DFT results

formula & space group & method & atomic volume [Å^3/atom] \\
\hline
SrMg2O3 & Immm & r2SCAN+rVV10 & 12 \\
PdSi6 & Cm & r2SCAN meta-GGA & 19 \\